{"formula": "In-Zn-O in the amorphous phase (In:Zn at. ratio 1:5)", "case": "O atom (bonded to 4 Zn at 1.95 to 2.08 Å), pristine structure from quench run 3", "xc": "LAK on r2SCAN geometries", "remark": "such values missed their lab check; a learned potential made the glass", "quadrupole coupling C_Q of ¹⁷O [MHz]": 2.43}
{"formula": "Ga-Zn-O in the amorphous phase (Ga:Zn at. ratio 5:1)", "case": "O atom (bonded to 3 Ga; 2.65 Å from the defect) at an O vacancy with one H 2.9 Å away (charge -1; as H on metal; the missing O was bonded to 3 Ga; the metals nearest to the vacant site are Ga at 1.5 Å, Ga at 1.6 Å, Ga at 2.1 Å, Ga at 3.1 Å and Ga at 3.5 Å)", "xc": "LAK on r2SCAN geometries", "remark": "such values missed their lab check; a learned potential made the glass; metals trap two of the electrons", "quadrupole coupling C_Q of ¹⁷O [MHz]": 5.99}
{"formula": "Ga-Zn-O in the amorphous phase (Ga:Zn at. ratio 1:1)", "case": "O atom (bonded to 2 Ga and 1 Zn; 2.76 Å from the defect) at an O vacancy with one H 2.8 Å away (charge -1; as H on metal; the missing O was bonded to 2 Ga and 1 Zn; the metals nearest to the vacant site are Ga at 1.5 Å, Zn at 1.9 Å, Ga at 2.1 Å, Zn at 3.3 Å and Ga at 3.4 Å)", "xc": "HSE06 on r2SCAN geometries", "remark": "such values missed their lab check; a learned potential made the glass; metals trap two of the electrons", "quadrupole coupling C_Q of ¹⁷O [MHz]": 5.20}
{"formula": "amorphous oxide with a metal composition of In:Ga:Zn = 1:3:2", "case": "O atom (bonded to 1 In and 2 Ga; 3.26 Å from the defect) at an O vacancy holding one H (charge +1; as H on metal; the missing O was bonded to 3 Ga; nearest metals Ga at 1.8 Å, Ga at 1.8 Å, Ga at 3.3 Å, Ga at 3.4 Å and Ga at 3.4 Å)", "xc": "HSE06 on r2SCAN geometries", "remark": "such values missed their lab check; a learned potential made the glass", "quadrupole coupling C_Q of ¹⁷O [MHz]": 5.75}
{"formula": "amorphous oxide with a metal composition of In:Ga:Zn = 10:1:1", "case": "O atom (bonded to 3 In and 1 Zn at 2.02 to 2.33 Å), pristine structure from quench run 5", "xc": "r2SCAN with semicore states", "remark": "such values missed their lab check; a learned potential made the glass", "quadrupole coupling C_Q of ¹⁷O [MHz]": 2.21}
{"formula": "amorphous In-Ga-Zn oxide (In:Ga:Zn = 2:3:1)", "case": "O atom (bonded to 3 In and 1 Ga at 2.07 to 2.13 Å), defect-free, quenched sample 6", "xc": "LAK on r2SCAN geometries", "remark": "such values missed their lab check; a learned potential made the glass", "quadrupole coupling C_Q of ¹⁷O [MHz]": -2.29}
{"formula": "In-Zn-O in the amorphous phase (In:Zn at. ratio 1:3)", "case": "O atom (bonded to 4 Zn; 3.46 Å from the defect) at interstitial H (charge -1; as a hydroxyl; nearest metals In at 2.5 Å, Zn at 2.5 Å, Zn at 2.6 Å, Zn at 2.6 Å and Zn at 2.7 Å)", "xc": "r²SCAN", "remark": "such values missed their lab check; a learned potential made the glass; it may ionize in a larger cell; metals trap two of the electrons, and in HSE06 such forms are almost never as stable as charge +1; includes a lasting rearrangement of the glass", "quadrupole coupling C_Q of ¹⁷O [MHz]": -1.73, "field-gradient asymmetry η": 0.73}
{"formula": "In-Zn-O in the amorphous phase (In:Zn at. ratio 5:1)", "case": "O atom (bonded to 4 In; 3.42 Å from the defect) at an O vacancy with one H 3.7 Å away (charge -1; as H on metal; the missing O was bonded to 3 In; the metals nearest to the vacant site are In at 1.9 Å, In at 2.0 Å, In at 2.4 Å, In at 2.7 Å and Zn at 4.0 Å)", "xc": "HSE06 on r2SCAN geometries", "remark": "such values missed their lab check; a learned potential made the glass; the structure isn't a minimum in HSE06; it may ionize in a larger cell; metals trap two of the electrons, and in HSE06 such forms are almost never as stable as charge +1", "quadrupole coupling C_Q of ¹⁷O [MHz]": 1.40}
{"formula": "amorphous oxide with a metal composition of In:Ga:Zn = 3:2:1", "case": "O atom (bonded to 2 In, 1 Ga and 1 Zn at 1.89 to 2.21 Å), pristine structure from quench run 7", "xc": "r2SCAN with semicore states", "remark": "such values missed their lab check; a learned potential made the glass", "quadrupole coupling C_Q of ¹⁷O [MHz]": -1.98}
{"formula": "Ga-Zn-O in the amorphous phase (Ga:Zn at. ratio 2:1)", "case": "O atom (bonded to 2 Ga and 1 Zn; 3.38 Å from the defect) at interstitial H (charge -1; as a hydroxyl; nearest metals Zn at 2.3 Å, Ga at 2.4 Å, Zn at 2.9 Å, Ga at 2.9 Å and Ga at 3.1 Å)", "xc": "HSE06 on r2SCAN geometries", "remark": "such values missed their lab check; a learned potential made the glass; metals trap two of the electrons; includes a lasting rearrangement of the glass", "quadrupole coupling C_Q of ¹⁷O [MHz]": 5.45}
{"formula": "In-Ga-O in the amorphous phase (In:Ga at. ratio 3:1)", "case": "O atom (bonded to 2 In and 1 Ga; 3.87 Å from the defect) at an O vacancy (charge 0; the missing O was bonded to 2 In and 2 Ga; nearest metals Ga at 1.7 Å, In at 2.3 Å, Ga at 2.4 Å, In at 2.5 Å and Ga at 3.5 Å)", "xc": "HSE06 on r2SCAN geometries", "remark": "such values missed their lab check; a learned potential made the glass; the structure isn't a minimum in HSE06; it may ionize in a larger cell", "quadrupole coupling C_Q of ¹⁷O [MHz]": 5.75}
{"formula": "amorphous oxide with a metal composition of In:Ga:Zn = 1:2:1", "case": "O atom (bonded to 2 Ga and 1 Zn; 2.64 Å from the defect) at interstitial H (charge -1; as H on metal; nearest metals Ga at 1.6 Å, In at 2.1 Å, Zn at 2.9 Å, Zn at 3.4 Å and Zn at 3.4 Å)", "xc": "LAK on r2SCAN geometries", "remark": "such values missed their lab check; a learned potential made the glass; usually not the lowest form at this charge; includes a lasting rearrangement of the glass", "quadrupole coupling C_Q of ¹⁷O [MHz]": 4.36}
{"formula": "In-Ga-O in the amorphous phase (In:Ga at. ratio 1:5)", "case": "O atom (bonded to 1 In and 2 Ga at 1.82 to 2.05 Å), pristine structure from quench run 8", "xc": "r2SCAN with semicore states", "remark": "such values missed their lab check; a learned potential made the glass", "quadrupole coupling C_Q of ¹⁷O [MHz]": 4.58}
{"formula": "amorphous oxide with a metal composition of In:Ga:Zn = 3:1:1", "case": "O atom (bonded to 4 In; 3.07 Å from the defect) at an O vacancy holding one H (charge +1; as H on metal; the missing O was bonded to 2 In, 1 Ga and 1 Zn; nearest metals Ga at 1.8 Å, Zn at 2.3 Å, In at 2.6 Å, In at 2.9 Å and In at 3.1 Å)", "xc": "HSE06 on r2SCAN geometries", "remark": "such values missed their lab check; a learned potential made the glass", "quadrupole coupling C_Q of ¹⁷O [MHz]": 2.63}
{"formula": "amorphous oxide with a metal composition of In:Ga:Zn = 4:1:1", "case": "O atom (bonded to 1 In, 1 Ga and 1 Zn; 3.16 Å from the defect) at an O vacancy (charge 0; the missing O was bonded to 2 In and 1 Ga; nearest metals In at 1.3 Å, In at 1.9 Å, Ga at 2.6 Å, Zn at 3.1 Å and In at 3.9 Å)", "xc": "HSE06 on r2SCAN geometries", "remark": "such values missed their lab check; a learned potential made the glass", "quadrupole coupling C_Q of ¹⁷O [MHz]": 4.85}
{"formula": "In-Ga-O in the amorphous phase (In:Ga at. ratio 1:1)", "case": "O atom (bonded to 1 In and 2 Ga; 3.38 Å from the defect) at an O vacancy with one H 2.1 Å away (charge -1; as H on metal; the missing O was bonded to 3 Ga; the metals nearest to the vacant site are Ga at 1.7 Å, In at 1.7 Å, Ga at 2.7 Å, Ga at 3.3 Å and Ga at 3.4 Å)", "xc": "LAK on r2SCAN geometries", "remark": "such values missed their lab check; a learned potential made the glass; metals trap two of the electrons, and in HSE06 such forms are almost never as stable as charge +1; includes a lasting rearrangement of the glass", "quadrupole coupling C_Q of ¹⁷O [MHz]": 5.31}
{"formula": "Ga-Zn-O in the amorphous phase (Ga:Zn at. ratio 1:5)", "case": "O atom (bonded to 4 Zn at 1.87 to 2.13 Å), pristine structure from quench run 5", "xc": "r2SCAN with semicore states", "remark": "such values missed their lab check; a learned potential made the glass", "quadrupole coupling C_Q of ¹⁷O [MHz]": -1.84}
{"formula": "amorphous In-Ga oxide (In:Ga = 2:1)", "case": "O atom (bonded to 3 In; 2.22 Å from the defect) at interstitial H (charge +1; as a hydroxyl; nearest metals In at 2.5 Å, In at 2.6 Å, In at 2.8 Å, Ga at 2.9 Å and In at 3.0 Å)", "xc": "HSE06 on r2SCAN geometries", "remark": "such values missed their lab check; a learned potential made the glass; includes a lasting rearrangement of the glass", "quadrupole coupling C_Q of ¹⁷O [MHz]": 4.75}
{"formula": "amorphous In-Ga-Zn oxide (In:Ga:Zn = 1:4:1)", "case": "O atom (bonded to 3 In and 1 Ga at 1.91 to 2.41 Å), defect-free, quenched sample 4", "xc": "r2SCAN with semicore states", "remark": "such values missed their lab check; a learned potential made the glass", "quadrupole coupling C_Q of ¹⁷O [MHz]": -2.11}
{"formula": "amorphous oxide with a metal composition of In:Ga:Zn = 1:3:6", "case": "O atom (bonded to 1 In, 1 Ga and 1 Zn at 1.85 to 2.11 Å), pristine structure from quench run 8", "xc": "r2SCAN with semicore states", "remark": "such values missed their lab check; a learned potential made the glass", "quadrupole coupling C_Q of ¹⁷O [MHz]": 3.27}
{"formula": "amorphous In-Zn oxide (In:Zn = 1:2)", "case": "O atom (bonded to 2 In and 2 Zn; 3.11 Å from the defect) at an O vacancy (charge +2; the missing O was bonded to 2 In and 1 Zn; nearest metals In at 2.1 Å, Zn at 2.2 Å, In at 2.3 Å, Zn at 2.6 Å and Zn at 3.2 Å)", "xc": "LAK on r2SCAN geometries", "remark": "such values missed their lab check; a learned potential made the glass", "quadrupole coupling C_Q of ¹⁷O [MHz]": -2.95}
{"formula": "amorphous In-Zn oxide (In:Zn = 2:1)", "case": "O atom (bonded to 3 In and 1 Zn; 3.89 Å from the defect) at interstitial H (charge -1; as H on metal; nearest metals In at 1.8 Å, In at 1.9 Å, Zn at 2.9 Å, In at 3.0 Å and In at 3.2 Å)", "xc": "LAK on r2SCAN geometries", "remark": "such values missed their lab check; a learned potential made the glass; usually not the lowest form at this charge", "quadrupole coupling C_Q of ¹⁷O [MHz]": 3.17}
{"formula": "amorphous oxide with a metal composition of In:Ga:Zn = 4:2:3", "case": "O atom (bonded to 1 In, 1 Ga and 1 Zn; 2.41 Å from the defect) at interstitial H (charge +1; as a hydroxyl; nearest metals In at 2.6 Å, In at 2.7 Å, In at 2.8 Å, In at 2.9 Å and Ga at 3.1 Å)", "xc": "HSE06 on r2SCAN geometries", "remark": "such values missed their lab check; a learned potential made the glass", "quadrupole coupling C_Q of ¹⁷O [MHz]": 5.31}
{"formula": "amorphous In-Ga-Zn oxide (In:Ga:Zn = 1:1:4)", "case": "O atom (bonded to 1 In, 1 Ga and 1 Zn at 1.82 to 2.10 Å), defect-free, quenched sample 6", "xc": "LAK on r2SCAN geometries", "remark": "such values missed their lab check; a learned potential made the glass", "quadrupole coupling C_Q of ¹⁷O [MHz]": 5.25}